First-principles data

## monoclinic Au3InSbBi (No. 11), (100) facet, film thickness 14.8 Å
DFT (PBEsol) results
nearest-neighbor distance averaged over all atoms: 2.775 Å
slab thickness between the outermost nuclei: 13.05 Å
shortest nearest-neighbor distance: 2.680 Å

## NiAs-type AlP (No. 194), copper dopant on an aluminum site (CuAl), 1-in-18 replacement
HSE06 hybrid DFT results
electronic density of states near the Fermi level (within about 0.4 eV): 0.165 states/eV per atom

## La2NiAgZn (P21/m)
HISS results
electronic density of states near the Fermi level (within about 0.4 eV): 0.595 states/eV per atom

## Mg2Pt5Sb (Pbam), neutral He interstitial, 32-atom cell
r2SCAN meta-GGA results
electronic density of states near the Fermi level (within about 0.4 eV): 0.331 states/eV per atom